We ran SevenNet-l3i5+D3(BJ) (machine-learned potential) on tetragonal Sc7InN8 [I4/mmm] and found that its c44 is 133.1 GPa, its ν_H is 0.234, its longitudinal wave speed c_L in a polycrystal is 8.879 km s⁻¹, its transverse sound velocity v_t of the polycrystalline aggregate is 5.229 km s⁻¹ and its θ_D from the mean sound velocity is 766.0 K. When TaMo5Rh2 [P-4m2] is calculated with MACE-MPA-0 (machine-learned potential), the c44 is 57.43 GPa, the ν_H is 0.367, the longitudinal wave speed c_L in a polycrystal is 5.646 km s⁻¹, the transverse sound velocity v_t of the polycrystalline aggregate is 2.586 km s⁻¹ and the θ_D from the mean sound velocity is 346.8 K. When tetragonal CoAg2SnSe4 [I-4] is calculated with PET-OMat-S (machine-learned potential) (remark: not the ground state), the c44 is 22.30 GPa, the ν_H is 0.363, the longitudinal wave speed c_L in a polycrystal is 3.697 km s⁻¹, the transverse sound velocity v_t of the polycrystalline aggregate is 1.716 km s⁻¹ and the θ_D from the mean sound velocity is 193.1 K. We ran MACE-MPA-0 (machine-learned potential) on V2W [I4/mmm] and found that its c44 is 50.90 GPa, its ν_H is 0.370, its longitudinal wave speed c_L in a polycrystal is 5.415 km s⁻¹, its transverse sound velocity v_t of the polycrystalline aggregate is 2.458 km s⁻¹ and its θ_D from the mean sound velocity is 339.4 K. We ran PET-MAD-S 1.6 (machine-learned potential) on trigonal CsScCdF6 [P312] and found that its c44 is 11.84 GPa, its ν_H is 0.352, its longitudinal wave speed c_L in a polycrystal is 3.479 km s⁻¹, its transverse sound velocity v_t of the polycrystalline aggregate is 1.664 km s⁻¹ and its θ_D from the mean sound velocity is 204.4 K. When rhombohedral ScAuO2 [R-3m] is calculated with PET-OMAD-S (machine-learned potential), the c44 is 14.92 GPa and the ν_H is 0.380. We ran PET-MAD-S 1.6 (machine-learned potential) on tetragonal Cu2HgSiSe4 [I-42m] and found that its c44 is 34.79 GPa, its Γ-point frequency of the computational cell's topmost phonon branch is 393.4 cm-1, its ν_H is 0.323, its longitudinal wave speed c_L in a polycrystal is 3.952 km s⁻¹, its transverse sound velocity v_t of the polycrystalline aggregate is 2.019 km s⁻¹ and its θ_D from the mean sound velocity is 238.3 K. When tetragonal lithium tetraiodoaluminate [I-4] is calculated with PET-OMat-S (machine-learned potential), the c44 is 4.11 GPa, the ν_H is 0.226, the longitudinal wave speed c_L in a polycrystal is 1.449 km s⁻¹, the transverse sound velocity v_t of the polycrystalline aggregate is 0.862 km s⁻¹ and the θ_D from the mean sound velocity is 79.91 K. When tetragonal ZrNb2CN2 [I4mm] is calculated with PET-MAD-S 1.6 (machine-learned potential), the c44 is 103.0 GPa, the ν_H is 0.261, the longitudinal wave speed c_L in a polycrystal is 7.483 km s⁻¹, the transverse sound velocity v_t of the polycrystalline aggregate is 4.256 km s⁻¹ and the θ_D from the mean sound velocity is 623.0 K. We ran PET-OMat-S (machine-learned potential) on tetragonal AuNi2Sn [P4/mmm] and found that its c44 is 70.58 GPa, its ν_H is 0.367, its longitudinal wave speed c_L in a polycrystal is 4.077 km s⁻¹, its transverse sound velocity v_t of the polycrystalline aggregate is 1.869 km s⁻¹ and its θ_D from the mean sound velocity is 255.1 K. When tetragonal Zr2Ti2AsSb [I4mm] is calculated with PET-OMAD-S (machine-learned potential), the c44 is 48.11 GPa, the ν_H is 0.321, the longitudinal wave speed c_L in a polycrystal is 5.112 km s⁻¹, the transverse sound velocity v_t of the polycrystalline aggregate is 2.623 km s⁻¹ and the θ_D from the mean sound velocity is 330.0 K. We ran PET-OMAD-S (machine-learned potential) on tetragonal Hf2N2S [I4/mmm] and found that its c44 is 8.19 GPa and its ν_H is 0.403. We ran PBEsol on cubic MoV [Pm-3m] and found that its c44 is 54.19 GPa, its ν_H is 0.358, its longitudinal wave speed c_L in a polycrystal is 6.307 km s⁻¹, its transverse sound velocity v_t of the polycrystalline aggregate is 2.967 km s⁻¹ and its θ_D from the mean sound velocity is 412.3 K. We ran PBEsol on rhombohedral TaV2MoO6 [R3] (remark: doubtful: it relaxed to a cell whose proportions differ from the given one's by over 8%) and found that its c44 is 155.0 GPa, its largest local spin magnetic moment μ_spin is 1.540 μB, its ν_H is 0.371, its longitudinal wave speed c_L in a polycrystal is 6.241 km s⁻¹, its transverse sound velocity v_t of the polycrystalline aggregate is 2.827 km s⁻¹ and its θ_D from the mean sound velocity is 435.1 K. When rhombohedral Al6GaN3As4 [R3m] is calculated with SevenNet-l3i5 (machine-learned potential), the c44 is 26.35 GPa, the ν_H is 0.343, the Vickers hardness (empirical model) is 4.353 GPa, the longitudinal wave speed c_L in a polycrystal is 5.516 km s⁻¹, the transverse sound velocity v_t of the polycrystalline aggregate is 2.698 km s⁻¹ and the θ_D from the mean sound velocity is 349.7 K. When rhombohedral Cd3Hg2Se2Te3 [R3m] is calculated with MACE-MPA-0+D3(BJ) (machine-learned potential), the c44 is 10.29 GPa, the ν_H is 0.367, the longitudinal wave speed c_L in a polycrystal is 2.963 km s⁻¹, the transverse sound velocity v_t of the polycrystalline aggregate is 1.358 km s⁻¹ and the θ_D from the mean sound velocity is 142.5 K.